DFT results

Formula & Symmetry & System & Method & Result \\
\hline
Sr$_{6}$RuIr$_{2}$O$_{12}$ & No. 12 & 99Ru Mössbauer spectrum & DFT (r2SCAN) & Ru Mössbauer isomer shift with respect to ruthenium metal -0.25 mm/s; quadrupole coupling eQV_zz at the Ru site -0.29 mm/s; zz component of the Ru electric-field-gradient tensor in its principal axis system -3.76 ×10²¹ V/m²; (V$_{xx}$ − V$_{yy}$)/V$_{zz}$ at the Ru site 0.01 \\
ScRhPtSn & No. 216 & - & DFT (r2SCAN) & mean Bader basin volume V$_{Bader}$ of Sc 9.9 Å^3; mean Bader basin volume V$_{Bader}$ of Rh 19.3 Å^3; mean Bader basin volume V$_{Bader}$ of Pt 22.1 Å^3; mean Bader basin volume V$_{Bader}$ of Sn 16.9 Å^3 \\
NaP2 & C2/m & - & DFT (r2SCAN) & electron effective mass along a direction 30° from [101] 0.30 m0; electron effective mass along [010] 0.37 m0; electron effective mass along a direction 10° from [10−1] 0.94 m0 \\
Zr$_{12}$Co$_{6}$Sn & No. 204 & - & DFT (r2SCAN) & crystal density 7.11 g/cm³ \\
BaLaSe$_{2}$ & No. 166 & - & r2SCAN+rVV10 & mean Bader basin volume V$_{Bader}$ of Ba 28.1 Å^3; mean Bader basin volume V$_{Bader}$ of La 23.8 Å^3; mean Bader basin volume V$_{Bader}$ of Se 36.9 Å^3 \\
AcScO$_{2}$S & No. 99 & - & r2SCAN + SOC & bandgap (r2SCAN, SOC included) 3.52 eV \\
C$_{8}$H$_{10}$K$_{2}$N$_{2}$Zn & No. 15 & - & r2SCAN+rVV10 & electron effective mass along [010] 2.8 m0; electron effective mass at 10° from the c axis 6.8 m0; m$_{e}$* (10° from a*) 10 m0 \\
CaMnP2O7 & P21/c & - & r2SCAN+U & zz component of the Ca electric-field-gradient tensor in its principal axis system 4.06 ×10²¹ V/m²; (V$_{xx}$ − V$_{yy}$)/V$_{zz}$ at the Ca site 0.14; magnitude of the Ca quadrupole coupling constant 4.00 MHz; highest zero-field quadrupole resonance frequency of the Ca nuclei 0.856 MHz; zz component of the Mn electric-field-gradient tensor in its principal axis system -2.25 ×10²¹ V/m²; (V$_{xx}$ − V$_{yy}$)/V$_{zz}$ at the Mn site 0.80 \\
C$_{18}$H$_{18}$Eu$_{2}$N$_{2}$O$_{22}$ & No. 2 & - & r2SCAN+rVV10 & K/G 1.82; longitudinal sound velocity 4.25 km/s; shear wave velocity 2.39 km/s; average sound velocity 2.66 km/s; Debye temperature θ$_{D}$ 371 K; minimum lattice thermal conductivity 1.1 W/m-K \\
DyIr2B2 & Fddd & - & DFT (r2SCAN) & Dy-5d N(E$_{F}$) per eV per Dy atom 0.82; Ir-5d N(E$_{F}$) per eV per Ir atom 0.28; B-2p N(E$_{F}$) per eV per B atom 0.20 \\
K$_{5}$Cl$_{4}$F & No. 139 & - & r2SCAN+rVV10 & m$_{n}$* parallel to the (001) plane 0.53 m0; electron m* (∥ c) 0.89 m0 \\
NaPtCl5 & C2/c & - & r2SCAN+rVV10 & distance to the convex hull 59 meV per atom; cohesive energy 3.03 eV per atom; crystal density 4.03 g/cm³; ΔH$_{f}$ (incl. SOC) -1.067 eV per atom \\
TlZnBr$_{3}$ & No. 1 & - & r2SCAN+rVV10 & mean Bader basin volume V$_{Bader}$ of Tl 33.7 Å^3; mean Bader basin volume V$_{Bader}$ of Zn 13.3 Å^3; mean Bader basin volume V$_{Bader}$ of Br 35.6 Å^3 \\
Na$_{4}$Au$_{2}$BiP & No. 38 & - & hybrid DFT (HSE06) & calculated bandgap energy 0.73 eV \\
CuAu$_{4}$Sn & No. 47 & - & DFT (r2SCAN) & calculated E$_{g}$ (with SOC) 0.00 eV \\
Y3Ru2Ga3 & Cmcm & - & DFT (r2SCAN) & Y-4d N(E$_{F}$) per eV per Y atom 0.56; Ru-4d N(E$_{F}$) per eV per Ru atom 0.58; Ga-4s N(E$_{F}$) per eV per Ga atom 0.023; Ga-4p N(E$_{F}$) per eV per Ga atom 0.38 \\